When SbSI (phase not stated) is measured, the formation enthalpy is -25.4 kcal/mol (vapour pressure measurement). At the r2SCAN+D4 level, SbSI in C2/m, No. 12 shows a heat of formation of -0.4 eV/atom.